First-principles data

compound & symmetry & system & functional & remark & result \\
\hline
PbSrTi2O6 & Amm2 & - & r²SCAN & - & volume per atom 12.3 Å³/atom \\
LuRhCo & Imma & - & GGA-PBEsol & - & incompressibility 143 GPa \\
rhombohedral Li2CdSnSi2 & R3m, rhombohedral & - & r²SCAN & - & density of electronic states g(E) within roughly 0.2 eV on either side of the Fermi level 0.127 states/eV per atom \\
hexagonal ScZn3C2 & P6/mmm, hexagonal & - & WC & - & softest optical mode frequency at q = 0 (negative if unstable) -73.36 cm^-1 \\
hexagonal close-packed Pt & - & - & GGA-PBE & - & average Fermi velocity 3.635 10⁵ m/s; energy relative to the face-centred cubic (fcc) structure 61.58 meV/atom \\
monoclinic NaLi2F3 & P2/m, monoclinic & +0.5% isotropic strain within the (010) plane & GGA-PBE & - & me* 0.73 m₀ \\
AsSbSTe2 & - & sheet, +0.8% biaxial strain in its plane & RPBE & doubtful & ionisation energy 5.62 eV \\
hexagonal Ti3In & P63/mmc, hexagonal & using the Ti3Al cell parameters & GGA-PBEsol & - & mean nearest-neighbor separation 2.821 Å; mean distance between the indium site and the 12 closest atoms 2.841 Å \\